First-principles data

r2SCAN meta-GGA run on Rh3Te4 (C2/m) finished: mean on site force constant (Rh) = 120 N/m, mean on site force constant (Te) = 133 N/m
r2SCAN meta-GGA run on NiC4N6 (No. 136) finished: mean on site force constant (Ni) = 184 N/m, mean on site force constant (C) = 950 N/m, mean on site force constant (N) = 654 N/m
r2SCAN+U run on CaCoP4O12 (C2/c) finished: mean on site force constant (Ca) = 150 N/m, mean on site force constant (Co) = 167 N/m, mean on site force constant (P) = 1036 N/m, mean on site force constant (O) = 391 N/m
r2SCAN meta-GGA run on X1-Lu2SiO5 finished: mean on site force constant (Lu) = 255 N/m, mean on site force constant (Si) = 718 N/m, mean on site force constant (O) = 270 N/m
r2SCAN meta-GGA run on SrCa3Si2 (Pmc21) finished: mean on site force constant (Sr) = 57 N/m, mean on site force constant (Ca) = 65 N/m, mean on site force constant (Si) = 71 N/m
r2SCAN+U run on Rb2KNi2F7 (I4/mmm) finished: mean on site force constant (Rb) = 53 N/m, mean on site force constant (K) = 43 N/m, mean on site force constant (Ni) = 224 N/m, mean on site force constant (F) = 89 N/m
r2SCAN meta-GGA run on ordered Ge0.125Si0.875O2 (No. 152) finished: mean on site force constant (Ge) = 662 N/m, mean on site force constant (Si) = 777 N/m, mean on site force constant (O) = 404 N/m
r2SCAN meta-GGA run on ordered In0.5GaAl0.5O3 (No. 15) finished: mean on site force constant (In) = 314 N/m, mean on site force constant (Ga) = 360 N/m, mean on site force constant (Al) = 271 N/m, mean on site force constant (O) = 254 N/m